First-principles data

Formula; Space group; Case; Theory; Remark; Result
amorphous phase of In-Ga-Zn-O with 5:1:3 cation stoichiometry; -; "O atom (bonded to 2 In and 2 Zn; 3.29 Å from the defect) at an O vacancy (charge +2; the missing O was bonded to 3 In and 1 Ga; nearest metals In at 2.3 Å, In at 2.3 Å, Ga at 2.5 Å, In at 2.6 Å and In at 3.4 Å)"; DFT (r2SCAN); "not checked against measurements; a learned potential made the glass; without the cell's charged background, about 0.2 eV higher per unit of positive charge; with the core hole its sign may differ"; "O 1s BE shift (initial state only) vs. mean O BE of the defect-free film -0.03 eV; ΔEB(O 1s, initial state) with respect to the same site in the defect-free cell 0.16 eV"
gas-phase electron-impact dissociative ionization e + Pt(CO)2(OH2) → Pt(CO)2⁺ + H2O + 2e; -; -; B2GP-PLYP-D3(BJ)//ωB97X-D3(BJ); not checked against measurements; thermochemical threshold Eth(0 K) 9.29 eV
SiO2(101) surface (α-cristobalite) bearing 4.9 OH/nm² as single silanols; -; reaction O-H* + BBr3 → O-BBr2* + HBr (first ligand exchange), 1.63 nm² cell; r²SCAN+rVV10; -; "change in activation energy on including ZPE, with the adsorbed state as the initial state -0.08 eV; change in the transition-state energy on including ZPE, versus separated reactants -0.04 eV; zero-point energy correction to the adsorption energy before reaction 0.03 eV; change in the reaction energy on including ZPE, for separated reactants going to separated products -0.12 eV"
gaseous Mn(MeCp)(CO)2; -; name: dicarbonyl(methylcyclopentadienyl)manganese; B2GP-PLYP-D3(BJ)//ωB97X-D3(BJ); "this method's mean absolute error is over its lab check's limit; a ground state's spin is unsure; spin-contaminated"; adiabatic ionisation energy 6.85 eV
surface reaction CH3CH(ads) → CH3(ads) + CH(ads) on Mo/N-terminated β-Mo2N(001); -; -; optB88-vdW//rev-vdW-DF2; the same calculation in rev-vdW-DF2 missed its lab check; energy barrier for the surface reaction from the adsorbed initial state 0.62 eV
molybdenum silicide (MoSi2); I4/mmm; Au diffusing by the vacancy mechanism, on Mo's site, paired with a vacancy of Mo; RPBE on r²SCAN geometries; "the same calculation in r2SCAN missed its lab check; may not be converged with the cell's size; an upper bound"; activation energy of diffusion at a fixed vacancy concentration 5.44 eV
perovskite (SrTiO3)_8 cell with N occupying 2 of the O positions and 1 more left vacant; -; lowest arrangement found, stress-free, space group P1, pseudocubic axes a ≤ b ≤ c; DFT (PBEsol); not checked against measurements; "lattice parameter along the a axis 3.891 Å; cell parameter along the b axis 3.903 Å; lattice parameter c 3.909 Å; cell volume per formula unit 59.35 Å³; ⟨B–X–B⟩ angle (B = octahedral cation, X = bridging anion) 171.2 degrees; maximum lattice angle deviation from 90° 0.1 degrees"
dissociation of Ta(NH)Br2* into TaNBr2* and H* on N-terminated ε-TaN(10-11); -; -; RPBE//rev-vdW-DF2; -; energy barrier for the surface reaction from the adsorbed initial state 1.04 eV
β-Si3N4(0001) surface with 6.0 NH2 and 6.0 NH groups per nm²; -; "Si atom (in Cl3Si; bonded to 3 Cl, and to N of the surface) of the adsorbed product of the step N-H* + SiCl4 → N-SiCl3* + HCl, coverage 0.67 per nm²"; PBEsol ΔSCF on r²SCAN+rVV10 geometries; "not checked against measurements; the product may have lower forms"; Si 2p3/2 binding energy shift relative to Si bonded to 4 Cl in gas-phase SiCl4 -2.83 eV
O vacancy near the interface in HfO2/SiO2/Si(001); -; 2.6 Å into the amorphous SiO2 from interface 4, the lower (001) face of Si against SiO2, at a site bonded to 2 Si, Fermi level at the VBM of Si, against O2 molecules; hybrid DFT (HSE06); "one site in one model; includes a wider rearrangement of the stack; not converged with the cell's size; not checked against measurements"; defect formation energy E_f for q = 0 5.46 eV
CH3NH2* → CH3NH* + H* on the Si-terminated TaSi2(10-12) surface; -; -; harmonic transition-state theory on RPBE//rev-vdW-DF2; -; "log10 of the forward rate constant in s⁻¹ at 200 °C 4.0; log10 of the forward rate constant in s⁻¹ at 300 °C 5.6; log10 of the forward rate constant in s⁻¹ at 400 °C 6.7; log10 of the reverse rate coefficient in s⁻¹ per surface site at 300 °C, for unit coverages of the reacting species 0.3; log10 of the reactive uptake coefficient per gas-surface collision at T = 300 °C -8.3"
(2×1) Si(100) with H on every dimer atom, one each; -; etch step (*Si)2(*SiH)SiF + HF(g) → (*Si)2SiF2 + *SiH2 (HF breaking the Si-Si dimer bond), 1.18 nm² cell; rev-vdW-DF2//r²SCAN+rVV10; not checked against measurements; "initial-state adsorption energy E_ads (negative values indicate binding) -0.34 eV; reaction energy ΔEr from the isolated reactants to the product -1.43 eV"
the reaction CH3CH2OH* → CH2CH2OH* + H* on Rh(111) precovered with 6.0 Cl per nm²; -; 1.01 nm² cell; harmonic transition-state theory on rev-vdW-DF2; this method missed its lab check on clean surfaces' barriers; "log10 of the forward rate constant in s⁻¹ at 200 °C 4.1; log10 of the forward rate constant in s⁻¹ at 300 °C 5.4; log10 of the forward rate constant in s⁻¹ at 400 °C 6.3; log10 of the reverse rate coefficient in s⁻¹ per surface site at 300 °C, for unit coverages of the reacting species 9.1"
GaAs (110) face with all top gallium sites singly occupied by OH and all top arsenic sites singly occupied by hydrogen; -; "surface O atom (bonded to Ga, and to Hf of the adsorbate; level with the adsorbate-free surface's top heavy atom) beside the adsorbed product of the step O-H* + HfCl4 → O-HfCl3* + HCl, coverage 0.74 per nm²"; HSE06 ΔSCF on r²SCAN+rVV10 geometries; "its lab check passed, but had no case like this; the surface is metastable, as it has a lower form; the product may have lower forms"; O 1s binding energy (referenced to the vacuum level of the adsorbate-free surface, calibrated to one measured line) 534.79 eV
0.25 ML O(hcp)/Ru(0001)-(2×2); -; "surface Ru atom (bonded to H, O and 9 Ru; 1.1 Å below the adsorbate-free surface's top heavy atom) beside reacted GeH4 (split into GeH3 (on Ru) and H (on Ru)), coverage 0.99 per nm²"; r²SCAN on r²SCAN+rVV10 geometries; other products may be lower; "atoms-in-molecules (AIM) charge on Ru in the ground state 0.28 e; Bader charge on Ru in the core-hole state, including the charge of the hole -0.04 e"
hydroxylated monoclinic ZrO2(-111) surface (4.5 bridging OH/nm²); -; "surface Zr atom (bonded to 6 O, and to N of the adsorbate; 1.5 Å below the adsorbate-free surface's top heavy atom) beside the adsorbed product of the step O-Zr(NMe2)3* + H2O → O-Zr(NMe2)2(OH)* + HNMe2 (earlier: Zr(NMe2)4 binds at O-H and loses NMe2 as HNMe2), coverage 0.75 per nm²"; r²SCAN ΔSCF on r²SCAN+rVV10 geometries; "its lab check passed, but had no case like this; the product may have lower forms; less sure for a transition metal in a compound"; "Zr 3d5/2 relative binding energy (substrate line set to zero) -0.08 eV; initial-state component of the Zr 3d5/2 binding energy shift with respect to the substrate line -0.09 eV; Zr 3d5/2 final-state shift vs. the substrate line 0.01 eV"